Simulation summary

At the SevenNet-l3i5 (machine-learned potential) level, MgZnO2 [Cm] shows a formation energy referenced to the P63mc phases of ZnO and MgO of -7.351 meV atom⁻¹.